Ru self-diffusion along the coincidence interface of Ru(0001) with two sheets of graphene (13 surface cells on 16 of graphene, rotated 13.9°, with graphene strained by -1% and -1%) was studied in rev-vdW-DF2 (remark: the same calculation in r2SCAN missed its lab check; an idealized interface; not relaxed in its magnetic state), where its formation energy of the Ru vacancy equals 1.15 eV.